Simulation summary

interstitial O near the interface of amorphous Al2O3 on amorphous InGaZn4O7, 2.5 Å into the amorphous InGaZn4O7 from interface 2, bonded to 3 In at charge 0, bonded to 3 In at charge -2 | HISS (remark: one site in one model; a metastable level in HSE06; the glass itself may hold the carrier; the defect moves or rebonds away from this site; the same calculation in HSE06 missed its lab check) | (0/-1) charge transition level above the VBM of amorphous InGaZn4O7: 2.90 eV
O-vacancy defect near the interface of an amorphous HfO2 film on amorphous InGaZn4O7, mixed In/Zn coordination (1 In, 3 Zn), 4.0 Å inside a-InGaZn4O7 from interface 1 | r2SCAN (remark: one site in one model; a metastable level in HSE06; the glass itself may hold the carrier; not converged with the cell's size; the same calculation in HSE06 missed its lab check) | (+1/0) charge transition level above the VBM of amorphous InGaZn4O7: 1.16 eV